DFT results

CsPF$_4$ (space group C2) by r2SCAN -> volume 21 Å^3/atom
V$_3$IrRh (space group Cmmm) by r2SCAN -> volume 14 Å^3/atom
Pb$_3$CdSe$_4$ (space group I4/mmm), under 2 GPa by r2SCAN -> volume 27 Å^3/atom
ordered SnZn$_2$S$_{0.5}$Se$_{2.5}$ (space group Cm) by PBEsol -> volume 25 Å^3/atom